Na2GeBrCl3 [Cm] was studied in G0W0 with spin-orbit coupling, where its theoretical energy band gap equals 4.06 eV.
Within r2SCAN+rVV10, K2GeSb2 [#72] is found to have an incompressibility of 19 GPa.
Within DFT-r2SCAN, a Ru3BaO6(203) slab [#63] (remark: may be polar) is found to have a specific surface energy of 1.17 J m⁻².
Within DFT-r2SCAN, a CoFeGe2(010) slab [#4] is found to have a specific surface energy of 1.23 J m⁻².
Within r2SCAN+U, titanium orthosilicate (TiSiO4) [#88] is found to have a theoretical lowest direct bandgap of 3.05 eV.
Au5Si3 [#30] was studied in DFT-r2SCAN, where its current spin polarization (I_maj − I_min)/(I_maj + I_min) equals 0.00 %, its minimum plasma energy ħω_p over all directions equals 3.43 eV, its largest principal plasma frequency equals 4.20 eV, its ρλ product equals 21.7 10⁻¹⁶ Ω m², its minimum ρλ over the transport axes equals 18.7 10⁻¹⁶ Ω m² and its resistivity times electron mean free path along the axis where the product is largest equals 27.6 10⁻¹⁶ Ω m².
Within DFT-r2SCAN, K2LiAsO4 [P21/c] (temperature: 300) is found to have a κph ∥ c (300 K, BTE, r2SCAN) of 0.72 W m-1 K-1.
SnCu4As4P6 [#160] was studied in DFT-r2SCAN, where its net spin moment equals 0.00 Bohr magnetons per atom.
TiHf5Ba2Ra4O18 [#12] was studied in DFT-r2SCAN, where its ΔEf equals -3.54 eV/atom.
Mg7Ti9N16 [P2/m] was studied in DFT-r2SCAN, where its G equals 181 GPa and its Young's modulus equals 430 GPa.
Within DFT-r2SCAN, Ca6K2Si4O15 [#13] is found to have a G of 60 GPa and a Young's modulus of 149 GPa.
calcium titanate (CaTiO3) [#29] was studied in DFT-r2SCAN, where its optical dielectric constant calculated with r2SCAN equals 5.30. Experiment gives CaTiO3 (Pnma) an electronic permittivity of 6 (300 K).